Hf4SnC2Se in P-6m2, (11-20) surface, 5.0 Å film; PBEsol; work function: 3.64 eV
CaRh2GeP in I4mm, (100) surface plane, 8.0 Å thick film; PBEsol; work function: 4.07 eV
Sc2Pd2Ge3 in Cmcm, (010) surface plane, 8.8 Å thick film; r²SCAN; work function: 4.53 eV
IrRhCoAl3 in P4mm, (110) surface plane, 8.3 Å thick film; PBEsol; work function: 5.01 eV
RhNiSi4 in R-3m, (11-20) surface, 5.8 Å film; PBEsol; work function: 4.89 eV
Pd5Au in C2/m, (100) surface plane, 6.8 Å thick film; MVS; work function: 5.17 eV
Fe2Co in P-3m1, (10-10) surface, 3.4 Å film; r²SCAN (remark: doubtful); work function: 4.10 eV
HfVSe3Te in Cm, 2D sheet, 1 monolayer; r2SCAN+D3(BJ) (remark: doubtful); work function: 5.45 eV
Rh2Pt5 in C2/m, (001) surface plane, 12.2 Å thick film; OFR2; work function: 5.24 eV
CaYAgAl in F-43m, (110) surface plane, 5.1 Å thick film; PBEsol; work function: 3.24 eV
Ca2MgNi2 in Immm, (100) surface, 12.4 Å film; r²SCAN; work function: 3.12 eV
MgLa2 in P4/mmm, (110) surface plane, 10.6 Å thick film; HSE06; work function: 3.02 eV